compound	symmetry	system	theory	remark	specific surface energy [J m-2]
B20 PdAl	-	(110) slab, 13.7 Å film	HSE06	doubtful: it includes the strain energy of another functional's geometry	1.86
Ti$_6$CN$_2$	P4$_2$/mnm, #136	(001) slab, 4.6 Å film	PBEsol	-	2.92
CrRu2Zn	P4/mmm	(110) surface, 8.1 Å film	HISS	doubtful: it includes the strain energy of another functional's geometry	3.19
LiO2	Pa-3	(001) surface, 7.2 Å film	PBEsol	doubtful: the cells may be in different spin or electronic states, so their differences needn't come from the stated change	-0.01